DFT results

We ran DFT-PBEsol on NbVFe (space group P4/mmm, no. 123) (superlattice, 1/1 stacking) and found that its Voigt–Reuss–Hill shear modulus is 59.63 GPa, its VRH Young's modulus is 162.9 GPa, its isotropic Poisson ratio (VRH) is 0.366, its speed of sound (longitudinal, polycrystalline) is 5.900 km s⁻¹, its transverse acoustic velocity vT in polycrystalline form is 2.711 km s⁻¹ and its θD from elastic constants is 380.8 K.